Compound	Symmetry	Theory	Remark	Result
AlNb2C2	Immm	DFT (PBEsol)	without LO-TO splitting	maximum zone-center phonon frequency (no LO-TO splitting) 635 cm^-1
Y2Sc6N	Fm-3m, cubic	DFT-LDA	-	DOS within ~0.2 eV of E_F 1.632 states/eV per atom